Relaxed structures from a DFT study of Fe on Ga's site at the Sb core of the 90° Shockley partial in GaSb (F-43m)

They can include metastable forms and reference structures, such as a clean host or a free molecule. Learned potentials proposed many of the starting structures, and made any amorphous part.

The defect in the dipole's cell (FeGa287Sb288, net moment 5 μB), relaxed in r2SCAN:
576
Lattice="21.2393 -21.3152 0.0118 23.7565 21.3152 -0.032 0 0 17.3492" pbc="T T T"
Sb 22.119 -18.206 0.013
Ga 24.594 -17.31 0.012
Sb 24.489 -14.653 0.006
Sb 16.976 -14.636 0.01
Ga 19.487 -13.746 0.015
Ga 26.955 -13.721 0.001
Sb 11.882 -11.095 0.021
Sb 19.448 -11.085 0.014
Sb 26.919 -11.079 -0.002
Ga 21.964 -10.212 0.012
Sb 29.426 -7.565 -0.005
Sb 21.985 -7.549 0.012
Ga 24.492 -6.658 0.006
Ga 31.917 -6.703 0.017
Ga 9.304 -6.62 0.017
Ga 16.987 -6.648 0.003
Sb 31.965 -4.052 0.015
Sb 9.213 -3.956 0.018
Sb 17.106 -3.987 -0.005
Sb 24.611 -3.996 0.003
Ga 4.148 -3.102 0.018
Ga 19.656 -3.11 -0.001
Ga 27.12 -3.098 -0.006
Sb 20.012 -0.462 0.002
Ga 1.228 0.45 0.035
Sb 22.853 3.104 -0.003
Sb 38.351 3.064 0.005
Sb 15.516 3.232 -0.001
Ga 25.377 4.012 -0.004
Ga 40.847 4.02 -0.01
Ga 17.994 4.053 0
Sb 33.098 6.605 0.023
Sb 18.065 6.686 0.004
Sb 25.499 6.669 -0.002
Ga 28.021 7.549 0.002
Ga 35.629 7.525 -0.006
Ga 20.549 7.564 -0.003
Sb 13.123 10.18 -0.018
Sb 20.573 10.21 0.001
Sb 28.062 10.213 -0.002
Ga 15.607 11.044 0.025
Ga 23.059 11.109 -0.008
Ga 30.58 11.099 0.012
Sb 23.022 13.764 -0.01
Sb 30.556 13.768 -0.005
Ga 18.053 14.573 -0.015
Ga 25.514 14.657 -0.012
Sb 25.409 17.314 -0.019
Ga 20.402 18.183 -0.017
Sb 3.771 -0.447 0.099
Ga 8.6 0.428 0.077
Ga 33.073 3.912 0.069
Sb 15.582 13.681 0.067
Ga 34.465 -3.262 0.188
Ga 14.949 0.673 0.341
Sb 34.985 -0.683 0.695
Ga 12.659 0.66 1.338
Sb 37.623 -0.656 1.918
Sb 13.229 -3.861 2.002
Sb 11.877 3.151 2.022
Sb 30.625 -11.101 2.144
Ga 13.176 -6.549 2.095
Ga 15.86 -3.047 2.143
Sb 31.103 -0.498 2.122
Ga 26.28 0.462 2.093
Ga 42.512 0.473 2.14
Ga 7.03 4.053 2.12
Ga 14.287 4.145 2.132
Ga 9.415 7.587 2.095
Sb 21.652 17.289 2.15
Ga 24.121 18.195 2.148
Sb 18.389 -18.19 2.178
Ga 20.879 -17.289 2.182
Sb 20.755 -14.636 2.179
Sb 28.188 -14.623 2.153
Ga 15.658 -13.794 2.179
Ga 23.248 -13.746 2.169
Sb 15.651 -11.107 2.171
Sb 23.182 -11.088 2.204
Ga 33.124 -10.289 2.159
Ga 10.624 -10.161 2.193
Ga 18.179 -10.214 2.192
Ga 25.682 -10.21 2.168
Sb 33.113 -7.663 2.165
Sb 25.712 -7.555 2.173
Sb 10.636 -7.464 2.18
Sb 18.218 -7.538 2.189
Ga 20.747 -6.658 2.188
Ga 28.206 -6.675 2.162
Sb 5.456 -3.968 2.195
Sb 20.867 -3.993 2.184
Sb 28.302 -4.018 2.163
Ga 38.004 -3.271 2.168
Ga 30.796 -3.156 2.187
Ga 23.393 -3.092 2.167
Ga 7.964 -3.021 2.231
Sb 16.413 -0.432 2.243
Sb 23.729 -0.443 2.151
Ga 18.904 0.445 2.202
Ga 5.083 0.457 2.25
Sb 4.594 3.101 2.169
Sb 19.148 3.101 2.172
Sb 26.636 3.108 2.152
Ga 36.935 3.861 2.167
Ga 21.643 4.001 2.169
Ga 29.206 3.969 2.16
Sb 29.295 6.644 2.162
Sb 36.885 6.57 2.156
Sb 21.762 6.656 2.166
Sb 14.351 6.755 2.168
Ga 31.84 7.507 2.205
Ga 16.845 7.559 2.174
Ga 24.259 7.563 2.166
Sb 16.853 10.191 2.188
Sb 24.303 10.222 2.165
Sb 31.868 10.202 2.178
Ga 19.329 11.087 2.17
Ga 26.808 11.117 2.165
Sb 19.29 13.733 2.169
Sb 26.787 13.779 2.16
Ga 21.763 14.636 2.16
Ga 29.295 14.683 2.167
Sb 23.773 20.853 2.159
Ga 35.587 -6.817 2.276
Sb 34.288 3.01 2.292
Sb 35.56 -4.186 2.376
Sb 7.675 -0.358 2.415
Ga 33.549 0.444 2.611
Sb 12.67 -0.381 3.87
Ga 12.081 -2.975 4.226
Sb 41.227 -0.464 4.245
Ga 29.872 0.449 4.242
Ga 38.652 0.452 4.201
Ga 10.672 4.105 4.22
Sb 10.655 6.734 4.249
Sb 22.128 -18.202 4.349
Sb 16.97 -14.651 4.342
Sb 24.477 -14.652 4.343
Ga 19.479 -13.751 4.343
Ga 26.956 -13.767 4.336
Sb 19.485 -11.089 4.341
Sb 26.901 -11.122 4.335
Ga 29.384 -10.255 4.319
Ga 14.395 -10.158 4.329
Fe 21.954 -10.211 4.34
Sb 21.996 -7.591 4.338
Sb 29.38 -7.622 4.329
Sb 14.413 -7.465 4.303
Ga 31.879 -6.851 4.333
Ga 24.483 -6.652 4.335
Sb 31.881 -4.234 4.33
Sb 24.611 -3.997 4.331
Ga 19.621 -3.085 4.348
Ga 27.115 -3.106 4.327
Sb 27.384 -0.451 4.303
Ga 1.248 0.46 4.328
Sb 15.435 3.098 4.276
Sb 22.868 3.105 4.333
Sb 38.32 3.097 4.32
Sb 8.205 3.226 4.323
Ga 17.921 3.982 4.334
Ga 25.394 4.008 4.324
Ga 40.844 4.005 4.307
Sb 18.034 6.636 4.341
Sb 25.514 6.672 4.327
Ga 20.522 7.531 4.333
Ga 35.63 7.509 4.335
Ga 13.127 7.598 4.335
Ga 28.038 7.563 4.326
Sb 13.117 10.22 4.34
Sb 20.559 10.183 4.333
Sb 28.088 10.236 4.327
Ga 23.044 11.093 4.334
Ga 30.611 11.146 4.337
Sb 23.01 13.749 4.33
Sb 30.621 13.834 4.328
Ga 18.053 14.595 4.347
Ga 25.5 14.642 4.326
Sb 25.386 17.298 4.318
Ga 20.41 18.2 4.314
Ga 24.604 -17.302 4.351
Sb 11.882 -11.106 4.354
Ga 16.962 -6.61 4.353
Ga 9.389 -6.498 4.358
Sb 39.217 -4.072 4.362
Sb 17.048 -3.937 4.363
Sb 9.414 -3.788 4.359
Ga 4.114 -3.116 4.351
Sb 3.756 -0.457 4.351
Sb 19.991 -0.439 4.423
Ga 15.154 0.427 4.391
Ga 22.54 0.454 4.359
Sb 30.434 3.065 4.357
Sb 33.092 6.595 4.406
Ga 15.618 11.03 4.366
Sb 15.603 13.657 4.407
Ga 34.29 -3.29 4.542
Ga 33.056 3.899 4.467
Ga 8.789 0.659 4.689
Sb 33.801 -0.696 5.066
Ga 11.072 0.649 5.692
Sb 31.15 -0.67 6.261
Sb 37.665 -0.504 6.434
Ga 42.492 0.457 6.419
Sb 11.818 3.138 6.369
Ga 9.427 7.572 6.439
Sb 18.361 -18.203 6.513
Ga 20.859 -17.304 6.516
Sb 20.742 -14.647 6.514
Sb 28.187 -14.614 6.519
Ga 23.239 -13.759 6.518
Ga 15.706 -13.742 6.51
Sb 15.675 -11.072 6.494
Sb 23.169 -11.101 6.478
Sb 30.629 -11.106 6.485
Ga 33.115 -10.254 6.52
Ga 10.624 -10.167 6.523
Ga 18.2 -10.203 6.496
Ga 25.668 -10.227 6.504
Sb 25.693 -7.575 6.502
Sb 33.108 -7.628 6.53
Sb 10.635 -7.471 6.523
Sb 18.236 -7.538 6.5
Ga 20.761 -6.658 6.495
Ga 28.187 -6.713 6.5
Ga 13.171 -6.553 6.492
Sb 28.253 -4.069 6.503
Sb 5.429 -4.003 6.509
Sb 20.881 -3.998 6.501
Sb 13.218 -3.862 6.482
Ga 30.742 -3.272 6.479
Ga 37.962 -3.169 6.51
Ga 23.407 -3.099 6.502
Ga 7.924 -3.049 6.507
Sb 23.754 -0.451 6.515
Ga 26.261 0.479 6.494
Sb 4.595 3.114 6.509
Sb 19.124 3.09 6.507
Sb 26.617 3.123 6.503
Ga 14.303 4.002 6.461
Ga 21.634 3.987 6.498
Ga 29.167 4.007 6.496
Ga 37.041 3.99 6.527
Ga 7.042 4.066 6.52
Sb 21.756 6.648 6.501
Sb 14.329 6.651 6.483
Sb 29.28 6.671 6.505
Sb 36.951 6.658 6.502
Ga 16.814 7.522 6.51
Ga 24.258 7.547 6.497
Ga 31.817 7.546 6.541
Sb 16.841 10.164 6.532
Sb 24.3 10.207 6.499
Sb 31.86 10.227 6.515
Ga 19.324 11.057 6.502
Ga 26.805 11.097 6.497
Sb 19.298 13.703 6.5
Sb 26.775 13.759 6.492
Ga 21.762 14.643 6.496
Ga 29.28 14.654 6.491
Sb 21.656 17.301 6.488
Ga 24.127 18.207 6.487
Sb 23.8 20.869 6.463
Ga 35.595 -6.805 6.58
Sb 35.567 -4.174 6.649
Ga 15.812 -3.007 6.554
Sb 7.335 -0.434 6.612
Ga 18.675 0.449 6.582
Ga 4.855 0.452 6.557
Sb 34.521 3.063 6.636
Sb 16.073 -0.347 6.738
Ga 35.238 0.49 6.945
Sb 11.071 -0.413 8.202
Ga 30.136 0.451 8.544
Sb 14.447 -7.516 8.638
Ga 11.712 -3.005 8.552
Sb 27.551 -0.456 8.595
Sb 41.385 -0.466 8.625
Ga 38.902 0.437 8.553
Sb 30.472 3.093 8.636
Ga 10.686 4.085 8.557
Sb 10.647 6.711 8.606
Ga 13.131 7.553 8.647
Sb 22.119 -18.206 8.687
Ga 24.594 -17.31 8.685
Sb 24.489 -14.653 8.684
Sb 16.976 -14.636 8.684
Ga 19.487 -13.746 8.685
Ga 26.955 -13.721 8.676
Sb 11.883 -11.095 8.695
Sb 19.448 -11.085 8.679
Sb 26.918 -11.079 8.674
Ga 14.407 -10.192 8.668
Ga 21.964 -10.212 8.674
Ga 29.41 -10.21 8.652
Sb 29.425 -7.565 8.669
Sb 21.985 -7.549 8.676
Ga 24.491 -6.658 8.674
Ga 31.917 -6.703 8.69
Ga 9.304 -6.62 8.691
Ga 16.988 -6.648 8.672
Sb 31.965 -4.053 8.69
Sb 39.207 -4.102 8.654
Sb 9.213 -3.956 8.693
Sb 17.106 -3.987 8.668
Sb 24.611 -3.997 8.676
Ga 4.148 -3.102 8.692
Ga 19.656 -3.11 8.676
Ga 27.12 -3.098 8.668
Sb 20.012 -0.461 8.675
Ga 1.228 0.45 8.709
Ga 22.524 0.457 8.659
Sb 8.268 3.106 8.658
Sb 22.853 3.104 8.672
Sb 38.351 3.064 8.68
Sb 15.516 3.232 8.673
Ga 33.073 3.912 8.744
Ga 25.377 4.012 8.671
Ga 40.847 4.02 8.665
Ga 17.994 4.053 8.675
Sb 33.098 6.605 8.698
Sb 18.065 6.686 8.679
Sb 25.499 6.669 8.673
Ga 28.021 7.549 8.677
Ga 35.628 7.525 8.669
Ga 20.549 7.564 8.672
Sb 13.123 10.18 8.657
Sb 20.573 10.21 8.676
Sb 28.062 10.213 8.673
Ga 15.607 11.044 8.699
Ga 23.059 11.109 8.667
Ga 30.58 11.099 8.687
Sb 15.582 13.681 8.742
Sb 23.022 13.764 8.665
Sb 30.556 13.768 8.67
Ga 18.053 14.573 8.659
Ga 25.514 14.657 8.662
Sb 25.409 17.314 8.656
Ga 20.402 18.183 8.658
Sb 3.771 -0.447 8.773
Ga 8.6 0.428 8.752
Ga 34.465 -3.262 8.863
Ga 14.949 0.672 9.015
Sb 34.985 -0.683 9.369
Ga 12.66 0.66 10.013
Sb 37.623 -0.656 10.593
Sb 13.229 -3.861 10.677
Sb 11.877 3.151 10.697
Sb 28.19 -14.624 10.827
Ga 23.246 -13.756 10.848
Sb 15.653 -11.106 10.845
Sb 23.202 -11.101 10.847
Sb 30.624 -11.101 10.818
Ga 33.124 -10.289 10.833
Ga 25.691 -10.204 10.846
Sb 33.112 -7.663 10.839
Sb 25.714 -7.552 10.843
Ga 20.743 -6.661 10.849
Ga 28.208 -6.675 10.836
Ga 13.176 -6.549 10.768
Sb 28.302 -4.018 10.837
Ga 38.003 -3.271 10.842
Ga 23.393 -3.094 10.841
Ga 15.859 -3.047 10.816
Sb 31.103 -0.498 10.796
Sb 23.729 -0.444 10.825
Ga 26.279 0.461 10.767
Ga 42.512 0.473 10.814
Sb 4.594 3.1 10.843
Sb 19.148 3.1 10.846
Sb 26.636 3.107 10.827
Ga 36.935 3.861 10.841
Ga 21.643 4.001 10.844
Ga 29.206 3.969 10.835
Ga 7.03 4.052 10.795
Ga 14.287 4.145 10.807
Sb 29.295 6.643 10.837
Sb 36.885 6.57 10.83
Sb 21.762 6.656 10.841
Sb 14.351 6.755 10.842
Ga 9.416 7.588 10.77
Ga 16.845 7.558 10.849
Ga 24.259 7.563 10.841
Sb 24.303 10.222 10.84
Ga 19.328 11.086 10.845
Ga 26.808 11.117 10.839
Sb 19.289 13.733 10.844
Sb 26.787 13.78 10.835
Ga 21.763 14.636 10.835
Ga 29.295 14.683 10.842
Sb 21.652 17.289 10.824
Ga 24.12 18.195 10.822
Sb 23.773 20.853 10.833
Sb 18.388 -18.191 10.853
Ga 20.879 -17.292 10.857
Sb 20.753 -14.64 10.85
Ga 15.659 -13.794 10.854
Ga 10.624 -10.161 10.868
Ga 18.179 -10.208 10.852
Sb 10.636 -7.464 10.854
Sb 18.214 -7.535 10.86
Sb 5.456 -3.968 10.87
Sb 20.867 -3.996 10.858
Ga 30.796 -3.156 10.861
Ga 7.964 -3.021 10.905
Sb 16.413 -0.432 10.918
Ga 18.905 0.444 10.877
Ga 5.083 0.456 10.924
Ga 31.84 7.506 10.88
Sb 16.853 10.191 10.863
Sb 31.869 10.202 10.853
Ga 35.587 -6.817 10.95
Sb 34.288 3.01 10.966
Sb 35.56 -4.186 11.051
Sb 7.675 -0.358 11.089
Ga 33.548 0.445 11.286
Sb 12.669 -0.381 12.545
Ga 12.081 -2.975 12.9
Sb 41.227 -0.464 12.919
Ga 29.871 0.448 12.916
Ga 38.652 0.452 12.876
Ga 10.672 4.105 12.895
Sb 10.655 6.733 12.924
Sb 22.128 -18.203 13.024
Ga 24.604 -17.305 13.025
Sb 16.972 -14.65 13.017
Sb 24.482 -14.657 13.017
Ga 19.484 -13.761 13.018
Ga 26.959 -13.768 13.01
Sb 11.883 -11.106 13.029
Sb 19.447 -11.1 13.016
Sb 26.907 -11.123 13.009
Ga 29.388 -10.254 12.993
Ga 14.396 -10.158 13.004
Ga 21.955 -10.215 13.014
Sb 21.99 -7.557 13.013
Sb 29.38 -7.621 13.004
Sb 14.413 -7.465 12.977
Ga 31.88 -6.851 13.008
Ga 24.492 -6.659 13.01
Ga 16.96 -6.609 13.027
Ga 9.389 -6.498 13.032
Sb 31.881 -4.234 13.005
Sb 39.217 -4.072 13.036
Sb 24.609 -4.002 13.006
Sb 17.048 -3.937 13.037
Sb 9.414 -3.788 13.034
Ga 4.114 -3.116 13.026
Ga 19.622 -3.087 13.023
Ga 27.113 -3.108 13.002
Sb 3.756 -0.457 13.026
Sb 27.383 -0.453 12.977
Ga 1.248 0.46 13.002
Ga 22.54 0.454 13.033
Sb 15.436 3.098 12.951
Sb 22.868 3.105 13.008
Sb 30.434 3.064 13.032
Sb 38.319 3.096 12.994
Sb 8.205 3.226 12.998
Ga 17.922 3.981 13.009
Ga 25.394 4.008 12.998
Ga 40.843 4.006 12.982
Sb 18.035 6.635 13.015
Sb 25.514 6.672 13.002
Ga 20.522 7.531 13.008
Ga 35.63 7.509 13.01
Ga 13.127 7.598 13.009
Ga 28.038 7.563 13.001
Sb 13.116 10.22 13.015
Sb 20.559 10.183 13.008
Sb 28.088 10.236 13.002
Ga 15.617 11.03 13.041
Ga 23.044 11.093 13.008
Ga 30.611 11.146 13.011
Sb 23.01 13.749 13.004
Sb 30.621 13.834 13.003
Ga 18.052 14.595 13.022
Ga 25.5 14.642 13
Sb 25.385 17.298 12.993
Ga 20.409 18.2 12.988
Sb 19.991 -0.441 13.097
Ga 15.154 0.426 13.066
Ga 33.056 3.898 13.141
Sb 33.092 6.594 13.081
Sb 15.602 13.657 13.081
Ga 34.29 -3.289 13.216
Ga 8.79 0.659 13.364
Sb 33.801 -0.695 13.741
Ga 11.072 0.649 14.368
Sb 31.151 -0.67 14.936
Sb 11.818 3.138 15.044
Sb 37.665 -0.504 15.108
Ga 42.492 0.457 15.094
Ga 14.303 4.001 15.136
Ga 9.428 7.572 15.114
Sb 23.8 20.869 15.138
Sb 18.361 -18.204 15.187
Ga 20.859 -17.306 15.191
Sb 20.74 -14.65 15.192
Sb 28.188 -14.615 15.194
Ga 23.237 -13.768 15.188
Ga 15.706 -13.742 15.185
Sb 15.677 -11.072 15.169
Sb 23.191 -11.113 15.185
Sb 30.629 -11.106 15.16
Ga 33.115 -10.254 15.196
Ga 10.624 -10.167 15.197
Ga 18.2 -10.197 15.185
Ga 25.68 -10.221 15.176
Sb 25.696 -7.571 15.182
Sb 33.108 -7.627 15.204
Sb 10.635 -7.471 15.197
Sb 18.232 -7.535 15.178
Ga 20.757 -6.66 15.183
Ga 28.189 -6.712 15.175
Ga 13.172 -6.553 15.168
Sb 28.253 -4.068 15.178
Sb 5.429 -4.003 15.184
Sb 20.881 -4.002 15.176
Sb 13.218 -3.862 15.156
Ga 30.742 -3.272 15.153
Ga 37.962 -3.169 15.184
Ga 23.407 -3.101 15.178
Ga 7.924 -3.05 15.181
Ga 15.812 -3.007 15.23
Sb 23.754 -0.453 15.19
Ga 4.855 0.451 15.232
Ga 26.26 0.479 15.168
Sb 4.595 3.114 15.184
Sb 19.125 3.089 15.182
Sb 26.617 3.122 15.178
Ga 21.635 3.987 15.172
Ga 29.167 4.007 15.171
Ga 37.041 3.99 15.201
Ga 7.042 4.065 15.194
Sb 21.756 6.648 15.176
Sb 14.329 6.651 15.157
Sb 29.28 6.67 15.18
Sb 36.952 6.658 15.176
Ga 16.815 7.522 15.184
Ga 24.258 7.547 15.171
Ga 31.817 7.546 15.216
Sb 16.841 10.164 15.206
Sb 24.299 10.207 15.173
Sb 31.86 10.227 15.19
Ga 19.323 11.057 15.177
Ga 26.805 11.097 15.171
Sb 19.298 13.703 15.174
Sb 26.775 13.759 15.167
Ga 21.761 14.643 15.171
Ga 29.28 14.653 15.165
Sb 21.656 17.301 15.163
Ga 24.127 18.207 15.162
Ga 35.595 -6.804 15.255
Sb 35.567 -4.174 15.323
Sb 7.335 -0.435 15.287
Ga 18.676 0.448 15.256
Sb 34.52 3.063 15.311
Sb 16.073 -0.348 15.413
Ga 35.238 0.49 15.62
Sb 11.071 -0.413 16.877
Ga 11.713 -3.005 17.227
Ga 38.903 0.437 17.228
Ga 30.136 0.451 17.219
Ga 10.686 4.085 17.232
Ga 14.407 -10.193 17.342
Ga 29.411 -10.21 17.33
Sb 14.447 -7.516 17.314
Sb 39.207 -4.102 17.329
Sb 27.551 -0.456 17.27
Sb 41.386 -0.466 17.301
Ga 22.524 0.457 17.332
Sb 8.268 3.106 17.333
Sb 30.472 3.093 17.311
Sb 10.647 6.711 17.281
Ga 13.131 7.553 17.322
